Q: What does B3LYP-D4/C-PCM give for the wet-etch step in which aqueous NH<sub>2</sub>OH, reacting through its O, breaks the Ga-O bond of Ga(OH)<sub>2</sub>(H<sub>2</sub>O)-OGa(OH)<sub>2</sub>(H<sub>2</sub>O) (cluster model for Ga<sub>2</sub>O<sub>3</sub>) (3 additional explicit H₂O, etchant at 1 mol L⁻¹, path starting with binding of the new group at the metal center) (remark: this method missed its lab check; the metal has fewer neighbors than in many solids, so may react far more easily than its film; the metal may hold too few waters; ωB97M-V's barriers on metals are below measured ones; forms with a further bridge, which can be much lower, were left out)?
A: The Gibbs energy rise at 25 °C (between the two points that set ωB97M-V's barrier) is 29.4 kJ/mol.

Q: What does B3LYP-D4/C-PCM give for the aqueous oxidation of the Si-H bond of Si-H on the dimer of a nine-atom cage cut from Si(100) and capped with H (a cluster model of silicon) by ClO⁻ (1 M etchant, +3 explicit H2O, multi-step oxidation) (remark: this method missed its lab check; only the oxidant's O transfer was searched, and its Cl transfer may be much faster)?
A: The Gibbs energy rise at 25 °C (between the two points that set ωB97M-V's barrier) is 74.1 kJ/mol.